{"compound": "NbW4Mo2", "space_group": "Fmm2", "system": "(100) facet, 7.9 Å thick", "method": "hybrid DFT (HSE06)", "density of states within about 0.2 eV of the Fermi level [states/eV per atom]": 0.636}